Computed values

r2SCAN and HSE06 predicts that scheelite GdO4Ta has a static dielectric constant of 17.8.
DFT (r2SCAN) predicts that Lu3BiO3 (space group C2/m) has a static dielectric constant of 27.6.
DFT (r2SCAN) gives NdO9P3 (space group C2221, orthorhombic) a static dielectric constant of 6.8.
DFT (r2SCAN) predicts that Na2O7P2Pb (space group P-1, triclinic) has a static dielectric constant of 11.0.
DFT (r2SCAN) predicts that Li8O6Sn (space group R-3, rhombohedral) has a static dielectric constant of 10.7.
DFT (r2SCAN) predicts that Ge2O7SrTi (space group C2, monoclinic) has a static dielectric constant of 16.7.
DFT (r2SCAN) gives YSbO4 (space group C2/c) a static dielectric constant of 13.5.
r2SCAN and r2SCAN+rVV10 gives Sb2Se2Te (space group R3m, rhombohedral) a static dielectric constant of 128.0.
r2SCAN and r2SCAN+rVV10 predicts that AuInSe2 (space group I-42m, tetragonal) has a static dielectric constant of 10.3.
r2SCAN and PBEsol+U predicts that InSe3V (space group P21/m, monoclinic) has a static dielectric constant of 17.2.
r2SCAN+U and HSE06 predicts that CoF6Zn (space group R-3, rhombohedral) has a static dielectric constant of 6.5.
DFT (r2SCAN) predicts that GeMgSr (space group Pnma, orthorhombic) has a static dielectric constant of 28.0.